DFT results

the gas-phase dissociative electron attachment e⁻ + GeH2(OH2) → GeH(OH2)⁻ (as loosely held pieces) + H | B2GP-PLYP-D3(BJ)//ωB97X-D3(BJ) (remark: not checked against measurements) | thermodynamic energy threshold E_thr at 0 K: 1.85 eV
gas-phase dissociative ionization e⁻ + AlCl2(OPh) → AlCl2 + OPh⁺ + 2 e⁻ | r²SCAN-D4//ωB97X-D3(BJ) (remark: not checked against measurements) | thermodynamic energy threshold E_thr at 0 K: 12.60 eV
ion-pair production in the gas phase (e + SiH2BrI → SiH2I⁺ + Br⁻ + e) | PBE0-D3(BJ)//ωB97X-D3(BJ) (remark: not checked against measurements) | thermodynamic energy threshold E_thr at 0 K: 8.27 eV
gas-phase DEA channel La(SH)2 + e⁻ → La(SH) + SH⁻ | CCSD(T)//ωB97X-D3(BJ) (remark: not checked against measurements) | thermodynamic energy threshold E_thr at 0 K: 1.44 eV